Simulation summary

According to r²SCAN+U, the thallium uranium chloride Tl3UCl6 in P21/c, #14 has a volume of 33.4 Å³ per atom.